Computed values

Within DFT-PBEsol, ScAlN$_2$ (P3m1) is found to have a mean atomic volume of 12 Å³ per atom.